Q: What does HISS give for the (010) surface of Sr2ZrSnO6 in P21/c (8.7 Å film)?
A: The electron affinity χ is 2.55 eV.

Q: What does DFT (PBEsol) give for tetragonal Hg2SeTe (1 1 0) in I-42d (d_slab = 4.5 Å)?
A: The electron affinity χ is 3.94 eV.

Q: What does r2SCAN meta-GGA give for orthorhombic Ag2GeSiS4 (0 1 0) in Pmn21 (d_slab = 12.8 Å)?
A: The electron affinity χ is 3.64 eV.

Q: What does r2SCAN meta-GGA give for orthorhombic ZrCaO3 (0 1 0) in Cmcm (d_slab = 15.5 Å)?
A: The electron affinity χ is 0.99 eV.